Computed values

* O-covered Ir(111) (0.25 ML, fcc sites, 2×2), Br atom (bonded to 2 Ir of the surface; accepting an H bond from O) of reacted HBr (split into Br (on Ir) and H (on O)), coverage 0.98 per nm²: r²SCAN+rVV10 (remark: other products may be lower) min. Br-Ir bond length (to surface) 2.57 Å, longest Br–Ir bond length to the surface 2.63 Å, length of the hydrogen bond accepted from oxygen, measured between H and the acceptor 2.43 Å, perpendicular height above the outermost heavy atom of the adsorbate-free substrate 0.9 Å